Simulation summary

With DFT-r2SCAN, we obtain for Rh6ScY5 (Cmmm) a reflectance (450 nm) of 30 %, a reflectance (550 nm) of 44 %, a reflectance (633 nm) of 54 % and a reflectance (650 nm) of 57 %.
Calculations on GaInCu (Pmmm) with DFT-r2SCAN yield a reflectance (450 nm) of 74 %, a reflectance (550 nm) of 75 %, a reflectance (633 nm) of 74 % and a reflectance (650 nm) of 73 %.